* SiO<sub>2</sub>(101) (α-cristobalite, single SiOH: 4.9 nm⁻²), surface O atom (bonded to Si, and to Ga of the adsorbate; 0.3 Å below the adsorbate-free surface's top heavy atom) beside the adsorbed product of the step O-GaEt2* → O-Ga(CH2CH2)* + C2H6 (earlier: GaEt3 binds at O-H and loses Et as C2H6), coverage 0.61 per nm²: r2SCAN+rVV10 (remark: the product may have lower forms) bond length d(O-Si) 1.59 Å, interatomic distance of the O-Ga bond (substrate to adsorbate) 1.79 Å